DFT results

| compound | symmetry | functional | lowest zone-centre optic mode frequency (negative when imaginary) [1/cm] |
|---|---|---|---|
| Fe3Zn | P4/mmm | MACE-MPA-0 (machine-learned potential) | 107.4 |